Calculated properties

Q: What does r2SCAN+U give for Ca2Mn2Si4O11(OH)4·2H2O (C2)?
A: The bulk modulus B is 79 GPa.